Calculated properties

formula & space group & case & functional & remark & result \\
\hline
α-germanium & - & S-vacancy complex (V_Ge–S_Ge), net spin 1 μB at charge -1 and 0 μB at charge -2 & HSE & less sure for a partly filled level; depends on the cell's size & generalised configuration coordinate offset ΔQ between the -1 and -2 charge states 1.68 amu^½ Å; max. atomic displacement, -1/-2 0.07 angstrom \\
Ge3N4 & P63/m & β-Si3N4-type structure, in tension along [10-10], other stresses relaxed & r²SCAN & - & ΔV/V0 at 15% tensile strain 6.2 %; ΔV/V0 at 17.5% tensile strain 7.3 %; ΔV/V0 at 20% tensile strain 8.4 %; ΔV/V0 at 22.5% tensile strain 9.8 % \\
amorphous phase of La2O3 & - & reaction La-O + NH3 → La-NH2 + H-O of one molecule with one La-O bond, at one 2.46 Å bond picked as typical, with the attacked La bonded to 7 O, and the leaving O to 4 La at angles of 104°, 106° and 135° to the bond & r²SCAN on r²SCAN+rVV10 geometries & barely checked against measurements; a learned potential made the glass; other bonds change too; probably about 0.2 eV too low, to judge by coupled cluster on molecules; the search is unsure in glasses with a metal; includes the molecule's move from another atom, where it may react more easily; the attacked bond doesn't fully break & barrier height from the molecule's lowest-energy configuration adjacent to the bond 1.15 eV \\
a-InGaZnO4 (6.9 OH/nm²) & - & Ti atom (in Cl2HOTi; bonded to O and 2 Cl, and to 2 O of the surface) of the adsorbed product of the step O-TiCl3* + H2O → O-TiCl2(OH)* + HCl (earlier: TiCl4 binds at O-H and loses Cl as HCl), coverage 0.86 per nm² & HSE06 ΔSCF on r²SCAN+rVV10 geometries & not checked against measurements; one small patch, and a learned potential made the glass; the surface is metastable, as it has a lower form; the product may have lower forms; less sure, as electrons probably drifted into a level that the hole pulls down; less sure for a transition metal in a compound & Ti 2p3/2 binding energy shift relative to Ti bonded to 4 Cl in gas-phase TiCl4 -2.01 eV \\